LDA predicts that NaCl-type InP (+2.4% uniaxial deformation along [110]) has a D(E) averaged from about 0.2 eV below to about 0.2 eV above EF of 0.542 states/eV per atom, a mean Fermi velocity ⟨vF⟩ of 7.500 10⁵ m/s and a longitudinal stress in uniaxial tension (+) or compression (−) of 1.963 GPa.

HSE06+D3(BJ) gives PbO2 (Fm-3m) (remark: doubtful: it includes the strain energy of another functional's geometry) an enthalpy of formation of -0.72 eV/atom. Experimentally, PbO2 (rutile, P42/mnm) has a formation enthalpy of -277 kJ/mol (298 K).

PBEsol predicts that MgCd2Sn2Se5 (R-3m) has a B0 of 63 GPa.

HSE06 gives Pb3 Pd2 Zr1 (Fmm2) a computed band gap of 0.00 eV.

PBEsol predicts that Mn2STe (Pmc21) (remark: without LO-TO splitting) has a maximum zone-center phonon frequency (no LO-TO splitting) of 294 1/cm.

WC gives AlLiF6 (Fm-3m) (remark: doubtful: it includes the strain energy of another functional's geometry) an enthalpy of formation of -2.31 eV/atom.

HSE06 gives As2 Ba3 In2 P2 (Cm) ((001) in-plane biaxial strain of -0.75%) a computed band gap of 0.75 eV.

r2SCAN gives cubic perovskite BaBiO3 a length of lattice vector a of 4.375 angstrom, a ρ_calc of 7.821 g/cm³, an average nearest-neighbour interatomic distance of 2.369 angstrom, a shortest O–neighbor distance in the first coordination shell of 2.187 angstrom and a maximum distance from O to its first-shell neighbors of 2.187 angstrom. Measurements on BaBiO3 (orthorhombic) find a density of 7.88 g/cm³.